formula & system & theory & remark & result \\
\hline
amorphous Ga$_{2}$O$_{3}$ (a-Ga$_{2}$O$_{3}$) & O atom (bonded to 3 Ga; 3.85 Å from the defect) at interstitial H (charge -1; as a hydroxyl; nearest metals Ga at 2.6 Å, Ga at 2.6 Å, Ga at 2.8 Å, Ga at 2.8 Å and Ga at 2.9 Å) & r²SCAN & not checked against measurements; a learned potential made the glass; metals trap two of the electrons, and in HSE06 such forms are almost never as stable as charge +1; without the cell's charged background, about 0.2 eV higher per unit of positive charge; with the core hole its sign may differ & initial-state O 1s core-level binding energy shift relative to the O average in the defect-free film 0.20 eV; defect-induced initial-state shift in the O 1s binding energy of the same atom 0.10 eV \\
4H-SiC & Zr$_{C}$ center, site 2a, first coordination shell 4 × Si, average site–Si distance 1.89 Å & r²SCAN & - & Bader charge of the Zr atom in charge state +4 1.34 e; Bader charge of the Zr atom in charge state +3 1.29 e; Bader charge of the Zr atom in charge state +2 1.21 e; Bader charge of the Zr atom in charge state +1 1.05 e; Bader charge of the Zr atom in charge state 0 0.87 e; Bader charge of the Zr atom in charge state -1 1.04 e \\
Cu_3 on α-cristobalite SiO$_{2}$(101) with 4.9 F/nm² & lowest-energy non-flat-lying structure & r²SCAN+rVV10 & - & minimum intra-cluster Cu-Cu bond length 2.25 angstrom; nearest-neighbour distance to surface O 2.05 angstrom; cluster charge by Bader (QTAIM) partitioning 0.06 e; μ$_{spin}$(cluster), Hirshfeld 0.9 μB; adhesion energy of the cluster to the support, without cluster relaxation energy (positive = attractive) 0.79 eV \\
chlorine incorporated in place of oxygen in an amorphous oxide of In, Ga and Zn in the atomic ratio 1:3:6 & charge +1, as a chloride ion, with Cl bonded to Zn at 2.20 Å, Ga at 2.44 Å, Zn at 2.53 Å & r²SCAN & a learned potential made the glass & wavenumber of the highest harmonic normal mode of the defect in a frozen host 309 cm^-1; Bader charge on that Cl atom -0.64 e \\
gas-phase reaction In(vinyl)Cl2 → InHCl2 + C2H2 & - & transition-state theory on ωB97M-V//PBE0-D3(BJ) & not checked against measurements & base-10 logarithm of the high-pressure limiting rate constant (in s⁻¹) at 200 °C -15.2; base-10 logarithm of the high-pressure limiting rate constant (in s⁻¹) at 300 °C -10.1; base-10 logarithm of the high-pressure limiting rate constant (in s⁻¹) at 400 °C -6.6 \\
hydroxylated ($\bar{1}$11) face of monoclinic-phase HfO$_{2}$ bearing 2.3 terminal and 2.3 bridging OH groups per square nanometer & surface Hf atom (bonded to 6 O, and to Cl of the adsorbate; 1.9 Å below the adsorbate-free surface's top heavy atom) beside intact adsorbed HCl, surface concentration Γ = 0.76 nm⁻² & r²SCAN ΔSCF on r²SCAN+rVV10 geometries & its lab check passed, but had no case like this; at best metastable, as a reacted form is lower; less sure for a transition metal in a compound & Hf 4f7/2 relative binding energy (substrate line set to zero) 0.22 eV; Hf 4f7/2 CLS in the initial-state approximation, relative to the substrate peak 0.16 eV; Hf 4f7/2 XPS shift due to final-state effects, measured from the substrate's own peak 0.06 eV \\
CCCCC(a) → CCCC(a) + C(a), TaSi$_{2}$(10$\bar{1}$2), Si termination & - & RPBE//rev-vdW-DF2 & the surface itself rearranges & transition-state energy relative to the adsorbed reactant 1.40 eV \\
Rh(211) surface with an ethylcyclopentadienyl adlayer & in-plane cell area 1.78 nm² & rev-vdW-DF2 & - & work function of the adsorbate-covered surface at 0.6 per nm² 4.58 eV; Δq$_{Bader}$ per adsorbate (mean, negative for electron gain) at 0.6 nm⁻² -0.10 e; work function of the adsorbate-covered surface at 1.1 per nm² 4.28 eV; Δq$_{Bader}$ per adsorbate (mean, negative for electron gain) at 1.1 nm⁻² -0.15 e; work function of the adsorbate-covered surface at 1.7 per nm² 3.95 eV; Δq$_{Bader}$ per adsorbate (mean, negative for electron gain) at 1.7 nm⁻² -0.20 e \\
gas-phase dissociation MoCpH → MoH + Cp & - & CCSD(T)//ωB97X-D3(BJ) & not checked against measurements; some of this molecule's thresholds have a large triples correction; a ground state's spin is unsure & dissociation energy at 0 K 3.24 eV \\
the reaction IrH(CO)2* → IrH(CO)* + CO* on Ir(111) & - & optB88-vdW//rev-vdW-DF2 & the same calculation in rev-vdW-DF2 missed its lab check & transition-state energy relative to the adsorbed reactant 0.24 eV \\
amorphous oxide of In and Ga in the atomic ratio 3:1 & O atom (bonded to 3 In and 1 Ga; 3.29 Å from the defect) at interstitial H (charge -1; as a hydroxyl; nearest metals In at 2.6 Å, In at 2.8 Å, In at 2.8 Å, In at 2.9 Å and Ga at 3.0 Å) & r²SCAN & not checked against measurements; a learned potential made the glass; the structure isn't a minimum in HSE06; it may ionize in a larger cell; metals trap two of the electrons, and in HSE06 such forms are almost never as stable as charge +1; includes a lasting rearrangement of the glass; without the cell's charged background, about 0.2 eV higher per unit of positive charge; with the core hole its sign may differ & initial-state O 1s core-level binding energy shift relative to the O average in the defect-free film 0.19 eV; defect-induced initial-state shift in the O 1s binding energy of the same atom 0.01 eV \\
Mg_Al–O_N complex at the 180° domain wall lying in the (10$\bar{1}$0) plane of wurtzite AlN & IDB* (zigzag) domain wall, total defect charge q = 0, defect at x, y, z = (0.333, 0.667, 0) and (-0.333, 0.333, 0) in the non-polar parent phase cell, one per 93 Å² of wall area, no bowing or kinks during wall motion & LDA on r²SCAN+rVV10 geometries & not checked against measurements & overall energy barrier for the domain wall to pass the defect, easier direction 3.186 eV; overall barrier to wall passage through the defect, higher-barrier direction 3.188 eV; energy barrier for moving the defect-free domain wall over the same wall area 2.976 eV \\
thermal ALD of IrAl on Al/Ir-terminated IrAl(110) from Ir(CH2CHCH2)(CO)3, then AlI3, then H2 & doses: 10 Pa for 2 s then 100 Pa for 10 s then 100 Pa for 10 s, with 5 s purges & a mean-field microkinetic model on RPBE//rev-vdW-DF2 (worse than guessing on published processes) & this model missed its lab check; growth from the precursor alone may be false; the model has no sink for the precursor's carbon, so any that stays limits growth; the window has gaps & lower limit of the ALD temperature window (scanned from 50 to 400 °C) 175 °C \\
amorphous In-Ga-Zn oxide (In:Ga:Zn = 5:1:6) & O atom (neighbours Zn at 2.06 Å (which has 4 O), In at 2.09 Å (4 O), In at 2.12 Å (5 O); 2.04 Å from the defect) at an O vacancy (charge +2; the missing O was bonded to 4 In; nearest metals In at 1.8 Å, In at 2.2 Å, In at 2.2 Å, In at 2.8 Å and In at 3.6 Å), 1 eV broadening, energy scale calibrated to ZnO's measured peak & r²SCAN with half a core hole & not checked against measurements; a learned potential made the glass; includes a lasting rearrangement of the glass & O K-edge XANES peak height (absolute cross section, peak 1 of 3) 1.12 Mb; O K-edge XAS intensity at the top of peak 2 of 3 (as a cross section) 0.65 Mb; photoabsorption cross-section σ at the 3rd of 3 O K-edge peaks 0.67 Mb \\
gas-phase dissociative ionization e⁻ + InMeF → InF⁺ + CH3 + 2 e⁻ & - & CCSD(T)//ωB97X-D3(BJ) & not checked against measurements & reaction threshold energy from thermochemistry at 0 K 10.51 eV \\
reduced-density amorphous InGaZnO$_{4}$ (ρ = 4.75 g cm⁻³) & Zn atom (bonded to 4 O; 3.05 Å from the defect) at interstitial H (charge -1; as a hydroxyl; nearest metals Zn at 2.5 Å, In at 2.6 Å, Zn at 2.6 Å, In at 3.0 Å and Zn at 3.0 Å) & r²SCAN & such values missed their lab check; a learned potential made the glass; it may ionize in a larger cell; metals trap two of the electrons, and in HSE06 such forms are almost never as stable as charge +1 & nuclear quadrupole coupling constant C_Q of ⁶⁷Zn -22.6 MHz; asymmetry parameter of the nuclear quadrupole interaction 0.55 \\
(110) face of bare tungsten & ordered monolayer of the thiol C10H5F17S (R-SH → RS* + ½ H2, R = 1H,1H,2H,2H-perfluorodecyl), coverage 2.36 molecules nm⁻², 1 per surface cell & BEEF-vdW on rev-vdW-DF2 geometries & not checked against measurements & energy of reaction per attached molecule starting from the unfunctionalised substrate and the gas (negative if downhill) -3.03 eV; substrate work function before coating 5.06 eV \\
the intermediate in the aqueous cleavage of the Si-Si bond of Si(OSiH3)(SiH3)(OH)-SiH3 (a cluster model of silicon with oxygen) by F⁻ & 3 further explicit waters, etchant at 1 mol/L, associative path; at this point: adduct & B3LYP-D4/C-PCM & - & internuclear distance of the scissile Si–Si bond to the leaving group 2.357 angstrom; Si–F bond distance (new bond) 1.857 angstrom; bond angle between the newly attached and departing groups 85 ° \\
acetic acid adsorbed on bare NiSi(010), in the setting Pnma, whose b is the shortest axis & coverage 0.89 per nm², reacted: split into C2H3O (on Ni and Si) and OH (on Si), 1 C-O bond opened & r²SCAN+rVV10 & not checked against measurements; the thin slab distorts; the surface is metastable, as it has a lower form; other products may be lower & adsorption energy with surface reaction, referenced to the gas-phase molecule (exothermic negative) -2.81 eV \\
the reaction Ru(C2H5)Cp(CO)2(g) + 5/2 N2H4(g) → Ru(s) + C2H4(g) + 5 HCN(g) + 2 CO(g) + 11/2 H2(g) & - & CCSD(T) with measured sublimation enthalpies & - & change in enthalpy on reaction, ΔH, at 298 K 4.79 eV \\
process IrF$_{3}$(NH$_{2}$)(g) + e⁻ → IrF$_{2}$(NH$_{2}$)(g) + F⁺(g) + 2e⁻ & - & CCSD(T)//ωB97X-D3(BJ) & not checked against measurements & reaction threshold energy from thermochemistry at 0 K 20.80 eV \\
gas-phase dissociation ZnEt(NEtMe) → ZnEt + NEtMe & - & ωB97M-V//ωB97X-D3(BJ) & not checked against measurements & dissociation energy at 0 K 2.94 eV \\
the 180° domain wall on (010) in polar orthorhombic (Pca21) ZrO2 & with the tetragonal pattern kept and the polar layers shifted by half a cell, at +2% biaxial strain across the polar axis & r²SCAN+rVV10 & not checked against measurements & domain wall energy density 217.4 mJ/m²; energy barrier for collective wall migration by one step (O remains in its cation tetrahedron) 39.2 mJ/m²; E$_{crit}$ for rigid DW motion (0 K, O remaining in its cation tetrahedron) 2.1 MV/cm; polarization step across the wall, oxygen staying in its cation tetrahedron 91.0 μC/cm²; normal expansion at the domain wall, δ$_{⊥}$ 8 pm \\
gaseous Ge(vinyl)3 & name: trivinylgermanium & binary-encounter-Bethe (BEB) theory on Hartree-Fock orbitals with an ωB97M-V threshold & not checked against measurements & total electron-impact ionization cross section at 50 eV 17.3 Å²; total electron-impact ionization cross section at 70 eV 18.0 Å²; total electron-impact ionization cross section at 100 eV 17.2 Å²; total electron-impact ionization cross section at 200 eV 13.3 Å²; total electron-impact ionization cross section at 500 eV 7.65 Å²; total electron-impact ionization cross section at 1000 eV 4.60 Å² \\